Simulation summary

formula & symmetry & functional & remark & result \\
\hline
Hf3RhCu2 & Cmmm & r2SCAN meta-GGA & - & states at the Fermi level per eV per atom of its element (Hf 5d) 1.20; states at the Fermi level per eV per atom of its element (Rh 4d) 0.26; states at the Fermi level per eV per atom of its element (Cu 3d) 0.23 \\
NaNd2RuO6 & P2_1/c & HSE06 hybrid DFT & 4f levels left out & computed band gap 2.8 eV \\
SrCaLa2Ru & P4/mmm & r2SCAN meta-GGA & - & volume 37 Å³ per atom \\
NaHg2TcO4 & I-4m2 & r2SCAN meta-GGA & - & r2SCAN gap without the coupling 1.74 eV \\
YMg2Pt4Al & R-3m & r2SCAN meta-GGA & - & mean Bader basin volume (Y) 14.1 Å³; mean Bader basin volume (Mg) 5.3 Å³; mean Bader basin volume (Pt) 26.5 Å³; mean Bader basin volume (Al) 5.3 Å³ \\
C12H6Cl2N4O5 & P-1 & HSE06 hybrid DFT & - & computed band gap 3.0 eV \\
Hg2TeO4 & C2/c & r2SCAN+rVV10 & - & field gradient Vzz (Te) 7.80 ×10²¹ V/m²; field gradient's asymmetry (Te) 0.81 \\
FrSH & I4/m & r2SCAN+rVV10 & - & formation energy -0.9 eV per atom \\
ZnInBr3 & P1 & HSE06 hybrid DFT & - & computed band gap 3.7 eV \\
CsCaIBr2 & I4/mcm & r2SCAN+rVV10 & - & hole mass (in the ab plane) 4.5 m_e; hole mass (along c) 1.3 m_e \\
CuZn(SeO3)2 & P2_1/c & r2SCAN meta-GGA & - & gap slope with pressure -64.5 meV/GPa; computed gap slope with log volume 4.10 eV; computed least direct gap slope with log volume 4.11 eV; log moment slope with log volume 0.09; hydrostatic bulk modulus 63.6 GPa \\
CsH3P2O7·H2O & P-1 & r2SCAN meta-GGA & - & electrons per atom (filled shells, O 2p) 5.0; band centre from the valence band top (filled shells, O 2p) -2.67 eV \\